Relaxed structures from a DFT study of these cases:
- tricarbonyl(trimethylenemethane)ruthenium adsorbed on a full inhibitor layer of (3-aminopropyl)triethoxysilane (bound by APTES → SiC9H22NO3* + ½ H2; 1.3 per nm²) on bare Ru(0001)
- the reaction Ru(tmm)(CO)3 → Ru(tmm)(CO)2* + CO* (Ru(tmm)(CO)3 = tricarbonyl(trimethylenemethane)ruthenium) at a full inhibitor layer of (3-aminopropyl)triethoxysilane (bound by APTES → SiC9H22NO3* + ½ H2; 1.3 per nm²) on bare Ru(0001)
- the reaction Ru(tmm)(CO)3 → Ru(tmm)(CO)3* (between the inhibitors; Ru(tmm)(CO)3 = tricarbonyl(trimethylenemethane)ruthenium) at a full inhibitor layer of (3-aminopropyl)triethoxysilane (bound by APTES → SiC9H22NO3* + ½ H2; 1.3 per nm²) on bare Ru(0001)
- the reaction Ru(tmm)(CO)3 → C7H5O3Ru* + H* (by C-H scission; Ru(tmm)(CO)3 = tricarbonyl(trimethylenemethane)ruthenium) at a full inhibitor layer of (3-aminopropyl)triethoxysilane (bound by APTES → SiC9H22NO3* + ½ H2; 1.3 per nm²) on bare Ru(0001)
- the reaction [C9H22NO3Si]* + Ru(tmm)(CO)3 → [C9H22NO3Si]Ru(tmm)(CO)2* + CO (Ru(tmm)(CO)3 = tricarbonyl(trimethylenemethane)ruthenium) at a full inhibitor layer of (3-aminopropyl)triethoxysilane (bound by APTES → SiC9H22NO3* + ½ H2; 1.3 per nm²) on bare Ru(0001)
- tricarbonyl(trimethylenemethane)ruthenium adsorbed on a full inhibitor layer of (3-aminopropyl)triethoxysilane (bound by APTES → SiC9H22NO3* + ½ H2; 1.3 per nm²), less one molecule per cell, on bare Ru(0001)
- the reaction Ru(tmm)(CO)3 → Ru(tmm)(CO)2* + CO* (Ru(tmm)(CO)3 = tricarbonyl(trimethylenemethane)ruthenium) at a full inhibitor layer of (3-aminopropyl)triethoxysilane (bound by APTES → SiC9H22NO3* + ½ H2; 1.3 per nm²), less one molecule per cell, on bare Ru(0001)

They can include metastable forms and reference structures, such as a clean host or a free molecule. Learned potentials proposed many of the starting structures, and made any amorphous part.

A slab (C25H50N2O9Ru101Si2), relaxed in r2SCAN+rVV10 with the first 50 atoms held:
189
Lattice="13.485 0 0 -6.7425 11.6784 0 0 0 30" pbc="T T F"
Ru 0 1.557 6
Ru 2.697 1.557 6
Ru 5.394 1.557 6
Ru 8.091 1.557 6
Ru 10.788 1.557 6
Ru -1.349 3.893 6
Ru 1.348 3.893 6
Ru 4.045 3.893 6
Ru 6.742 3.893 6
Ru 9.439 3.893 6
Ru -2.697 6.229 6
Ru 0 6.229 6
Ru 2.697 6.229 6
Ru 5.394 6.229 6
Ru 8.091 6.229 6
Ru -4.046 8.564 6
Ru -1.349 8.564 6
Ru 1.348 8.564 6
Ru 4.045 8.564 6
Ru 6.742 8.564 6
Ru -5.394 10.9 6
Ru -2.697 10.9 6
Ru 0 10.9 6
Ru 2.697 10.9 6
Ru 5.394 10.9 6
Ru 1.348 0.779 8.126
Ru 4.045 0.779 8.126
Ru 6.742 0.779 8.126
Ru 9.439 0.779 8.126
Ru 12.136 0.779 8.126
Ru 0 3.114 8.126
Ru 2.697 3.114 8.126
Ru 5.394 3.114 8.126
Ru 8.091 3.114 8.126
Ru 10.788 3.114 8.126
Ru -1.349 5.45 8.126
Ru 1.348 5.45 8.126
Ru 4.045 5.45 8.126
Ru 6.742 5.45 8.126
Ru 9.439 5.45 8.126
Ru -2.697 7.786 8.126
Ru 0 7.786 8.126
Ru 2.697 7.786 8.126
Ru 5.394 7.786 8.126
Ru 8.091 7.786 8.126
Ru -4.046 10.121 8.126
Ru -1.349 10.121 8.126
Ru 1.348 10.121 8.126
Ru 4.045 10.121 8.126
Ru 6.742 10.121 8.126
Ru -0.004 1.549 10.244
Ru 2.699 1.558 10.236
Ru 0.002 6.23 10.237
Ru -4.05 8.561 10.247
Ru 6.74 8.565 10.242
Ru -5.395 10.897 10.249
Ru -2.698 10.902 10.225
Ru 0.002 10.899 10.248
Ru 5.392 10.9 10.249
Ru 5.398 1.56 10.265
Ru 8.087 1.565 10.252
Ru 10.789 1.561 10.262
Ru -1.333 3.899 10.263
Ru 1.348 3.893 10.265
Ru 4.044 3.894 10.255
Ru 6.741 3.892 10.269
Ru 9.429 3.89 10.251
Ru -2.687 6.23 10.261
Ru 2.7 6.223 10.262
Ru 5.39 6.225 10.26
Ru 8.085 6.229 10.255
Ru -1.346 8.558 10.251
Ru 1.347 8.564 10.252
Ru 4.046 8.565 10.255
Ru 2.7 10.903 10.255
Ru 1.372 0.741 12.286
Ru 6.754 0.728 12.336
Ru 12.134 0.737 12.293
Ru 4.006 0.755 12.286
Ru 9.457 0.756 12.303
Ru 0.039 3.051 12.331
Ru 2.718 3.095 12.277
Ru 5.355 3.111 12.34
Ru 10.816 3.125 12.29
Ru -1.377 5.427 12.347
Ru 1.355 5.472 12.343
Ru 4.027 5.471 12.288
Ru 9.423 5.477 12.269
Ru -2.703 7.811 12.348
Ru 0.008 7.816 12.288
Ru 2.711 7.803 12.296
Ru 5.379 7.803 12.297
Ru 8.064 7.819 12.282
Ru -4.056 10.143 12.288
Ru -1.347 10.115 12.267
Ru 1.362 10.078 12.294
Ru 4.044 10.111 12.312
Ru 6.745 10.119 12.302
Ru 8.117 3.107 12.355
Ru 6.739 5.49 12.355
H 9.517 1.208 14.37
H 11.204 3.766 14.377
C -1.848 4.806 14.379
N 6.631 0.548 14.509
C 8.309 3.023 14.525
N -2.773 8.098 14.531
O 0.252 2.975 14.555
O 1.056 5.514 14.635
H -2.304 8.998 14.626
H -0.58 11.332 14.63
H 12.03 0.853 14.683
H 5.945 1.272 14.708
O 5.386 3.127 14.671
H 3.363 3.43 14.741
H 9.093 3.765 14.707
O 6.814 5.428 14.686
H 9.735 5.849 14.677
H -3.755 8.257 14.748
H 1.03 1.113 14.828
H 2.975 6.125 14.907
H 5.457 6.959 14.856
H 7.66 7.997 14.942
C 8.792 1.685 15.082
Si -0.179 4.496 15.063
Si 6.819 3.832 15.153
C -2.775 5.715 15.186
H -1.111 7.111 15.262
H 1.43 8.064 15.277
H 3.743 1.087 15.41
C 0.362 1.795 15.372
C -2.191 7.101 15.437
C 7.754 0.643 15.46
C 4.168 3.195 15.453
C 2.075 6.031 15.525
C 6.236 6.492 15.475
H 1.49 11.339 15.504
C 12.51 1.15 15.627
C 7.294 7.498 15.851
H 9.418 1.842 15.974
C 3.924 1.879 16.146
C 1.663 7.368 16.089
H 12.641 0.243 16.22
H 11.828 1.823 16.151
H 4.255 4.015 16.168
H -3.022 5.261 16.157
H 0.851 2.086 16.308
H 2.252 5.301 16.318
H 5.765 6.056 16.362
H 8.125 7.021 16.378
H 7.346 0.868 16.456
H -2.364 7.402 16.478
H 6.861 8.271 16.491
O -5.15 10.881 16.634
O -0.047 4.532 16.709
H 0.792 7.264 16.74
H 2.485 7.79 16.673
O -0.694 9.791 16.66
H 4.774 1.613 16.78
H 3.038 1.956 16.78
O 6.631 3.807 16.8
H 8.596 4.413 17.118
H -1.934 3.812 17.198
C -1.579 9.829 17.386
C -4.338 10.545 17.362
C -0.969 4.045 17.668
C 7.663 4.248 17.675
H -0.582 3.107 18.084
H 7.37 5.213 18.105
H 8.218 2.278 18.344
H -1.533 6.007 18.34
Ru -3.016 9.992 18.636
C -3.598 8.175 18.719
C 7.885 3.227 18.768
C -1.148 5.076 18.759
O -3.975 7.099 18.83
H 5.363 0.589 19.195
H 3.603 1.114 19.189
H -0.192 5.287 19.24
H 6.96 3.054 19.32
C 4.329 0.338 19.397
H 8.646 3.58 19.469
H -1.853 4.723 19.516
H -0.721 10.174 20.325
H -4.844 11.409 20.308
C -2.706 11.045 20.404
C -1.77 9.97 20.5
C -4.082 10.662 20.49
H -1.991 9.141 21.161
H -4.358 9.853 21.155

A slab (C25H50N2O9Ru101Si2), relaxed in r2SCAN+rVV10 with the first 50 atoms held:
189
Lattice="13.485 0 0 -6.7425 11.6784 0 0 0 30" pbc="T T F"
Ru 0 1.557 6
Ru 2.697 1.557 6
Ru 5.394 1.557 6
Ru 8.091 1.557 6
Ru 10.788 1.557 6
Ru -1.349 3.893 6
Ru 1.348 3.893 6
Ru 4.045 3.893 6
Ru 6.742 3.893 6
Ru 9.439 3.893 6
Ru -2.697 6.229 6
Ru 0 6.229 6
Ru 2.697 6.229 6
Ru 5.394 6.229 6
Ru 8.091 6.229 6
Ru -4.046 8.564 6
Ru -1.349 8.564 6
Ru 1.348 8.564 6
Ru 4.045 8.564 6
Ru 6.742 8.564 6
Ru -5.394 10.9 6
Ru -2.697 10.9 6
Ru 0 10.9 6
Ru 2.697 10.9 6
Ru 5.394 10.9 6
Ru 1.348 0.779 8.126
Ru 4.045 0.779 8.126
Ru 6.742 0.779 8.126
Ru 9.439 0.779 8.126
Ru 12.136 0.779 8.126
Ru 0 3.114 8.126
Ru 2.697 3.114 8.126
Ru 5.394 3.114 8.126
Ru 8.091 3.114 8.126
Ru 10.788 3.114 8.126
Ru -1.349 5.45 8.126
Ru 1.348 5.45 8.126
Ru 4.045 5.45 8.126
Ru 6.742 5.45 8.126
Ru 9.439 5.45 8.126
Ru -2.697 7.786 8.126
Ru 0 7.786 8.126
Ru 2.697 7.786 8.126
Ru 5.394 7.786 8.126
Ru 8.091 7.786 8.126
Ru -4.046 10.121 8.126
Ru -1.349 10.121 8.126
Ru 1.348 10.121 8.126
Ru 4.045 10.121 8.126
Ru 6.742 10.121 8.126
Ru -0.004 1.549 10.245
Ru 2.699 1.558 10.237
Ru 9.43 3.89 10.25
Ru 0.003 6.23 10.238
Ru -4.051 8.561 10.247
Ru 6.74 8.564 10.241
Ru -5.395 10.897 10.249
Ru -2.698 10.903 10.225
Ru 0.002 10.899 10.248
Ru 5.391 10.901 10.248
Ru 5.398 1.559 10.264
Ru 8.086 1.564 10.251
Ru 10.79 1.56 10.261
Ru -1.333 3.899 10.263
Ru 1.348 3.893 10.267
Ru 4.044 3.894 10.253
Ru 6.741 3.892 10.266
Ru -2.687 6.23 10.263
Ru 2.698 6.223 10.262
Ru 5.39 6.225 10.259
Ru 8.086 6.229 10.254
Ru -1.347 8.558 10.251
Ru 1.347 8.564 10.252
Ru 4.045 8.565 10.254
Ru 2.7 10.903 10.255
Ru 1.372 0.741 12.287
Ru 6.754 0.728 12.339
Ru 12.133 0.736 12.293
Ru 4.007 0.754 12.287
Ru 9.457 0.756 12.303
Ru 0.037 3.049 12.334
Ru 2.718 3.095 12.277
Ru 5.36 3.111 12.335
Ru 8.12 3.108 12.349
Ru 10.816 3.125 12.288
Ru -1.377 5.426 12.346
Ru 1.354 5.469 12.348
Ru 4.026 5.471 12.286
Ru 9.424 5.478 12.269
Ru 0.008 7.815 12.288
Ru 2.71 7.801 12.297
Ru 5.379 7.803 12.294
Ru 8.064 7.819 12.283
Ru -4.058 10.143 12.289
Ru -1.346 10.114 12.267
Ru 1.361 10.077 12.295
Ru 4.043 10.109 12.311
Ru 6.745 10.118 12.302
Ru 6.742 5.488 12.351
Ru -2.707 7.817 12.35
H 9.525 1.196 14.348
H 11.188 3.784 14.391
C -1.843 4.814 14.383
N 6.641 0.548 14.517
C 8.33 3.025 14.513
N -2.774 8.119 14.534
O 0.224 2.951 14.567
O 5.403 3.136 14.644
H -2.347 9.039 14.641
H -0.564 11.329 14.646
H 12.071 0.773 14.726
H 5.949 1.265 14.721
H 3.393 3.516 14.688
H 9.111 3.77 14.704
O 6.819 5.426 14.69
O 1.056 5.481 14.654
H 9.764 5.888 14.71
H 1.069 1.113 14.801
H 5.309 6.816 14.782
H -3.756 8.226 14.784
H 2.977 6.071 14.943
H 7.439 8.027 14.982
C 8.81 1.684 15.066
Si 6.837 3.825 15.143
Si -0.188 4.474 15.085
H -1.062 7.132 15.128
C -2.737 5.749 15.199
H 1.471 8.047 15.229
H 3.728 1.16 15.346
C 0.393 1.769 15.37
C 4.181 3.252 15.408
C 6.095 6.427 15.442
C -2.121 7.131 15.403
C 7.769 0.654 15.464
C 2.066 6.009 15.547
H 1.501 11.348 15.52
C 12.574 1.074 15.657
H 9.453 1.84 15.947
C 7.025 7.53 15.869
C 3.883 1.948 16.093
H 4.285 4.066 16.127
C 1.671 7.369 16.065
H 12.762 0.163 16.231
H 11.89 1.711 16.222
H -2.965 5.315 16.182
H 0.895 2.066 16.295
H 5.624 5.951 16.308
H 2.217 5.299 16.365
H 6.456 8.278 16.428
H -4.248 11.191 16.355
H 7.367 0.894 16.457
H 7.835 7.15 16.496
H -2.197 7.443 16.451
H -5.429 9.801 16.509
H 2.964 2.053 16.671
O -0.079 4.497 16.731
H 0.785 7.306 16.701
H 2.491 7.79 16.653
H 4.695 1.668 16.77
O 6.642 3.78 16.785
C -4.814 10.538 17.009
H 8.53 4.614 17.066
H -1.921 3.626 17.161
O -0.996 10.221 17.23
C 7.653 4.298 17.647
C -1.082 4.123 17.667
C -1.946 10.03 17.842
H -1.479 5.035 18.127
H 7.258 5.192 18.142
H 8.488 2.385 18.181
H -0.158 2.272 18.295
C -5.202 11.009 18.302
H 3.058 0.887 18.367
O -3.834 6.708 18.452
C -3.727 7.85 18.497
C -0.499 3.215 18.727
C 8.056 3.26 18.67
H 7.064 9.261 18.716
Ru -3.612 9.739 18.74
C 2.477 0.193 18.954
H 7.188 2.937 19.248
H 0.35 3.699 19.214
C 7.689 10.027 19.157
H 8.796 3.675 19.357
H -1.252 2.99 19.486
H 2.287 0.477 19.982
H 7.465 10.295 20.183
C -2.955 9.611 20.531
O -2.58 9.582 21.611

A slab (C25H50N2O9Ru101Si2), relaxed in r2SCAN+rVV10 with the first 50 atoms held:
189
Lattice="13.485 0 0 -6.7425 11.6784 0 0 0 30" pbc="T T F"
Ru 0 1.557 6
Ru 2.697 1.557 6
Ru 5.394 1.557 6
Ru 8.091 1.557 6
Ru 10.788 1.557 6
Ru -1.349 3.893 6
Ru 1.348 3.893 6
Ru 4.045 3.893 6
Ru 6.742 3.893 6
Ru 9.439 3.893 6
Ru -2.697 6.229 6
Ru 0 6.229 6
Ru 2.697 6.229 6
Ru 5.394 6.229 6
Ru 8.091 6.229 6
Ru -4.046 8.564 6
Ru -1.349 8.564 6
Ru 1.348 8.564 6
Ru 4.045 8.564 6
Ru 6.742 8.564 6
Ru -5.394 10.9 6
Ru -2.697 10.9 6
Ru 0 10.9 6
Ru 2.697 10.9 6
Ru 5.394 10.9 6
Ru 1.348 0.779 8.126
Ru 4.045 0.779 8.126
Ru 6.742 0.779 8.126
Ru 9.439 0.779 8.126
Ru 12.136 0.779 8.126
Ru 0 3.114 8.126
Ru 2.697 3.114 8.126
Ru 5.394 3.114 8.126
Ru 8.091 3.114 8.126
Ru 10.788 3.114 8.126
Ru -1.349 5.45 8.126
Ru 1.348 5.45 8.126
Ru 4.045 5.45 8.126
Ru 6.742 5.45 8.126
Ru 9.439 5.45 8.126
Ru -2.697 7.786 8.126
Ru 0 7.786 8.126
Ru 2.697 7.786 8.126
Ru 5.394 7.786 8.126
Ru 8.091 7.786 8.126
Ru -4.046 10.121 8.126
Ru -1.349 10.121 8.126
Ru 1.348 10.121 8.126
Ru 4.045 10.121 8.126
Ru 6.742 10.121 8.126
Ru 2.696 1.557 10.241
Ru 6.746 3.892 10.243
Ru 0.004 6.231 10.233
Ru 8.092 6.212 10.249
Ru -4.042 8.558 10.236
Ru -1.351 8.557 10.249
Ru 1.343 8.565 10.242
Ru 4.05 8.562 10.242
Ru -2.7 10.893 10.239
Ru 2.7 10.911 10.248
Ru 5.407 10.91 10.184
Ru -0.023 1.544 10.269
Ru 10.806 1.548 10.287
Ru 5.396 1.559 10.252
Ru 8.079 1.573 10.265
Ru -1.334 3.892 10.263
Ru 1.351 3.9 10.262
Ru 4.046 3.891 10.252
Ru 9.429 3.89 10.273
Ru -2.691 6.231 10.258
Ru 2.695 6.222 10.258
Ru 5.394 6.222 10.253
Ru 6.728 8.586 10.255
Ru -5.421 10.903 10.265
Ru -0.001 10.898 10.267
Ru 1.375 0.769 12.287
Ru 4.011 0.77 12.272
Ru 6.698 0.777 12.339
Ru 9.408 0.799 12.297
Ru 0.063 3.09 12.329
Ru 2.76 3.101 12.273
Ru 5.379 3.14 12.294
Ru 10.81 3.139 12.291
Ru -1.36 5.432 12.334
Ru 4.067 5.449 12.295
Ru 6.731 5.448 12.298
Ru 1.366 5.482 12.336
Ru 9.415 5.459 12.285
Ru 5.365 7.722 12.293
Ru -0.007 7.796 12.275
Ru 2.705 7.755 12.267
Ru 8.057 7.77 12.291
Ru -1.345 10.117 12.27
Ru 1.324 10.083 12.316
Ru 4.04 10.074 12.329
Ru -4.034 10.152 12.292
Ru 8.109 3.129 12.41
Ru -2.674 7.798 12.353
Ru 6.785 10.064 12.43
Ru 12.129 0.785 12.587
H 8.074 8.069 14.149
C 7.868 9.209 14.088
C 3.258 9.986 14.081
H 9.242 0.848 14.268
H -4.656 9.742 14.312
C 11.918 1.173 14.423
H -2.082 3.819 14.433
C -1.674 4.849 14.388
N 6.371 0.816 14.494
H 1.451 1.355 14.535
N -2.656 8.092 14.532
C 8.507 2.93 14.562
O 0.489 3.133 14.576
O 1.136 5.716 14.641
H -2.245 9.02 14.627
O 2.153 9.812 14.562
H 5.692 0.075 14.651
H 5.879 1.695 14.667
H 2.522 2.753 14.657
H 9.485 3.422 14.67
Ru 5.162 10.548 14.663
H 9.911 5.844 14.808
H 2.866 6.767 14.839
H -3.623 8.171 14.83
H 5.673 7.733 14.885
C 8.703 1.48 15.03
C 1.574 2.33 15.037
Si -0.014 4.617 15.113
C -2.564 5.747 15.241
H -0.922 7.164 15.169
C 6.946 9.461 15.22
O 11.759 1.845 15.387
H 3.923 4.036 15.396
C -1.982 7.141 15.425
C 7.479 0.701 15.461
O 5.863 3.478 15.514
C 2.095 6.37 15.512
C 5.807 8.634 15.487
H 0.996 11.328 15.564
H -5.708 11.391 15.648
H 0.975 8.193 15.708
Si 7.451 3.827 15.773
H 5.016 5.337 15.821
H 9.418 1.437 15.858
O 7.689 5.454 15.856
C 7.007 10.686 15.932
C 4.793 4.279 16.011
H 2.553 5.609 16.147
H -2.731 5.29 16.226
C 4.235 10.9 16.241
C 1.474 7.464 16.344
H 7.139 1.072 16.434
C 1.621 2.128 16.531
H -2.083 7.485 16.462
H 8.586 7.901 16.52
H 5.465 8.548 16.513
O 0.075 4.722 16.747
H 2.41 1.406 16.752
H 0.672 1.724 16.886
H 2.268 7.995 16.877
H 6.45 6.674 16.954
H 6.705 10.713 16.972
H 1.841 3.053 17.062
H 9.802 3.118 17.08
C 7.415 6.174 17.063
H 0.772 7.056 17.071
H -1.627 3.627 17.212
O 3.653 11.063 17.223
O 7.743 3.251 17.304
C 8.495 7.191 17.344
C 4.534 4.016 17.48
H 9.458 6.703 17.502
H 4.328 2.957 17.646
C -0.778 4.105 17.708
H 3.674 4.595 17.829
C 9.052 3.299 17.861
H 7.334 5.479 17.905
H 5.399 4.284 18.087
H -0.212 3.313 18.207
H -1.811 5.924 18.248
H 8.245 7.76 18.242
H 9.244 4.304 18.265
H 9.009 1.261 18.543
C -1.229 5.132 18.723
C 9.176 2.259 18.95
H -0.367 5.588 19.212
H 10.177 2.282 19.388
H -1.85 4.66 19.488
H 8.445 2.443 19.739

A slab (C18H44N2O6Ru100Si2), relaxed in r2SCAN+rVV10 with the first 50 atoms held:
172
Lattice="13.485 0 0 -6.7425 11.6784 0 0 0 27.5" pbc="T T F"
Ru 0 1.557 6
Ru 2.697 1.557 6
Ru 5.394 1.557 6
Ru 8.091 1.557 6
Ru 10.788 1.557 6
Ru -1.349 3.893 6
Ru 1.348 3.893 6
Ru 4.045 3.893 6
Ru 6.742 3.893 6
Ru 9.439 3.893 6
Ru -2.697 6.229 6
Ru 0 6.229 6
Ru 2.697 6.229 6
Ru 5.394 6.229 6
Ru 8.091 6.229 6
Ru -4.046 8.564 6
Ru -1.349 8.564 6
Ru 1.348 8.564 6
Ru 4.045 8.564 6
Ru 6.742 8.564 6
Ru -5.394 10.9 6
Ru -2.697 10.9 6
Ru 0 10.9 6
Ru 2.697 10.9 6
Ru 5.394 10.9 6
Ru 1.348 0.779 8.126
Ru 4.045 0.779 8.126
Ru 6.742 0.779 8.126
Ru 9.439 0.779 8.126
Ru 12.136 0.779 8.126
Ru 0 3.114 8.126
Ru 2.697 3.114 8.126
Ru 5.394 3.114 8.126
Ru 8.091 3.114 8.126
Ru 10.788 3.114 8.126
Ru -1.349 5.45 8.126
Ru 1.348 5.45 8.126
Ru 4.045 5.45 8.126
Ru 6.742 5.45 8.126
Ru 9.439 5.45 8.126
Ru -2.697 7.786 8.126
Ru 0 7.786 8.126
Ru 2.697 7.786 8.126
Ru 5.394 7.786 8.126
Ru 8.091 7.786 8.126
Ru -4.046 10.121 8.126
Ru -1.349 10.121 8.126
Ru 1.348 10.121 8.126
Ru 4.045 10.121 8.126
Ru 6.742 10.121 8.126
Ru 8.085 1.562 10.249
Ru 9.425 3.885 10.244
Ru -4.055 8.564 10.247
Ru -1.348 8.559 10.247
Ru 6.742 8.562 10.247
Ru -5.399 10.901 10.246
Ru -2.698 10.905 10.224
Ru 0.002 10.896 10.245
Ru 5.394 10.899 10.243
Ru -0.004 1.558 10.257
Ru 2.695 1.559 10.25
Ru 5.392 1.565 10.259
Ru 10.794 1.555 10.255
Ru -1.343 3.906 10.256
Ru 1.351 3.894 10.257
Ru 4.045 3.894 10.253
Ru 6.74 3.889 10.265
Ru -2.685 6.232 10.251
Ru 0.004 6.225 10.251
Ru 2.702 6.223 10.267
Ru 5.395 6.221 10.272
Ru 8.083 6.228 10.258
Ru 1.352 8.565 10.255
Ru 4.047 8.562 10.262
Ru 2.703 10.897 10.255
Ru 6.739 0.734 12.322
Ru 1.346 0.776 12.305
Ru 4.011 0.759 12.286
Ru 9.462 0.758 12.301
Ru 12.151 0.775 12.304
Ru 0.004 3.068 12.298
Ru 2.694 3.085 12.294
Ru 5.343 3.119 12.329
Ru 10.822 3.093 12.271
Ru -1.359 5.455 12.346
Ru 4.048 5.457 12.297
Ru 9.448 5.46 12.275
Ru -2.723 7.819 12.329
Ru 0.023 7.828 12.29
Ru 2.712 7.807 12.305
Ru 5.386 7.795 12.302
Ru 8.063 7.823 12.283
Ru -1.349 10.114 12.264
Ru 1.36 10.076 12.294
Ru 4.054 10.106 12.312
Ru 6.746 10.12 12.306
Ru -4.065 10.152 12.285
Ru 8.121 3.08 12.357
Ru 1.362 5.448 12.353
Ru 6.753 5.452 12.361
H 9.69 5.38 14.248
H 9.529 0.968 14.294
N 6.579 0.59 14.477
C 8.433 2.878 14.503
C -1.61 5.25 14.495
N -2.726 8.063 14.489
H 9.312 3.513 14.647
H -1.518 4.152 14.598
H -3.177 8.965 14.634
H -0.765 11.459 14.604
H 6.022 1.418 14.687
H 3.218 4.906 14.685
O 1.249 5.422 14.657
H -1.736 8.18 14.705
O 7.075 5.357 14.777
H 6.752 7.357 14.801
C 8.831 1.493 15.012
H 2.936 2.497 14.995
C -2.998 5.639 15
O 5.557 3.155 15.125
H 5.32 6.39 15.092
H 3.839 1.038 15.337
Si 7.082 3.788 15.327
C 7.729 0.521 15.388
C 2.464 5.231 15.416
Si -0.168 5.872 15.421
C 6.377 6.486 15.352
C -3.281 7.068 15.415
H 9.122 7.212 15.449
H 3.056 7.304 15.448
H 1.377 11.177 15.36
O -0.246 7.495 15.616
C 3.521 1.992 15.768
H 9.497 1.577 15.885
H 10.191 5.012 15.853
H -1.028 9.98 15.994
H 2.299 4.408 16.114
C 2.911 6.472 16.145
C 4.688 2.824 16.233
H 1.188 8.813 16.247
H 0.359 3.337 16.276
H 7.384 0.731 16.411
H -2.878 7.248 16.421
H 2.865 1.778 16.616
H 3.859 6.27 16.646
C 0.258 8.371 16.619
H 4.349 3.756 16.697
H 11.442 3.397 16.789
C 6.579 6.687 16.837
H 2.197 6.756 16.915
C -0.76 9.451 16.912
H 5.274 2.29 16.986
O 7.203 3.764 16.974
O -0.042 5.272 16.955
H 9.247 3.478 17.108
H 7.639 6.754 17.087
H 6.111 7.637 17.108
C 0.019 3.862 17.18
H -1.672 9.033 17.343
H 6.136 5.893 17.437
H 0.477 7.803 17.528
C -1.325 3.313 17.607
H -0.348 10.175 17.618
C 8.406 3.816 17.722
H -1.237 2.256 17.87
H 0.769 3.693 17.961
H 8.607 4.856 18.01
H -1.709 3.862 18.469
H 8.114 1.904 18.665
C 8.279 2.944 18.951
H 9.191 2.996 19.55
H 7.439 3.27 19.567
